Calculated properties

amorphous SiO$_2$ with 4.1 OH per 100 Å² of surface, reaction [C2F3O2]* + MoO2Cl2 → Cl* + [C2F3O2]MoO2Cl at a full inhibitor layer of CF3COOH (bound by CF3COOH + OH* → C2O2F3* + H2O; 3.4 per nm²), at a gas pressure of 10 Pa, in a 1.45 nm² simulation cell by transition-state theory on optB88-vdW//r2SCAN+rVV10 (remark: not checked against measurements; one patch of a glass that a learned potential made; the slab has a lower form; with estimated vibrations) => log10(r$_{net}$ / s⁻¹) per site at 250 °C, competing reactions neglected -12.7, log10(r$_{net}$ / s⁻¹) per site at 400 °C, competing reactions neglected -10.1, log10(r$_{net}$ / s⁻¹) per site at 550 °C, competing reactions neglected -8.4